Task: estimate the r2SCAN+rVV10 result for orthorhombic Bi2Tl2La [No. 63].
Answer: V/N 32 Å³/atom

Q: What does DFT (r2SCAN) give for LiNi2Si [Fm-3m]?
A: The rms group velocity of electrons at the Fermi energy is 5.95 10⁵ m/s, the intraband plasma frequency for a-axis polarisation is 6.96 eV, the b-axis plasma energy ħω_p is 6.96 eV and the ωp (E ∥ c) is 6.96 eV.

Q: What does hybrid DFT (HSE06) give for AlAsO3 [Pnma]?
A: The theoretical smallest valence-to-conduction band separation at the same k-point is 4.90 eV.

Task: estimate the r2SCAN+rVV10 result for the (100) surface of HgAl2Te4 [I-4].
Answer: surface energy γ 0.5 J/m²

Task: estimate the r2SCAN+rVV10 result for hexagonal VNb2B6 [No. 191].
Answer: intraband plasma frequency for a-axis polarisation 6.93 eV, b-axis plasma energy ħω_p 6.93 eV, ωp (E ∥ c) 6.12 eV and largest principal plasma frequency 6.93 eV

Q: What does DFT (r2SCAN) give for the (31-1) monoclinic WSrBa2O6 surface [No. 12]?
A: The ionisation energy is 5.3 eV.

Task: estimate the Boltzmann equation in r2SCAN+U result for cubic Ni2GeO4 [No. 227] (remark: without scattering by spins).
Answer: κL,max/κL,min at room temperature from the r²SCAN+U phonon BTE 1.00, lowest directional κL at room temperature (r2SCAN+U, phonon BTE) 36.94 W/(m·K), κl,avg (300 K, phonon BTE, r2SCAN+U) 36.94 W/(m·K) and mean phonon thermal conductivity κph at room temperature and 20 nm grain size calculated using r2SCAN with a Hubbard U correction 7.82 W/(m·K)

Q: What does r2SCAN+rVV10 give for TlIn5S6 [P21/m]?
A: The phononic thermal conductivity κph parallel to the crystallographic a axis at room temperature from the BTE at the r2SCAN level is 0.53 W/(m·K), the BTE-calculated b-direction phonon thermal conductivity κph at room temperature in r2SCAN is 0.96 W/(m·K), the phonon thermal conductivity along the c axis at room temperature from r2SCAN Boltzmann transport calculations is 0.39 W/(m·K), the phonon mean free path at 50% cumulative lattice thermal conductivity at room temperature (BTE, r2SCAN) is 4.2 nm, the lattice contribution to the thermal conductivity at room temperature (directional average, single isotope per element, r2SCAN + BTE) is 0.62 W/(m·K) and the four-phonon scattering fraction for heat-carrying modes at room temperature from the Boltzmann transport equation with r2SCAN is 22.0 %.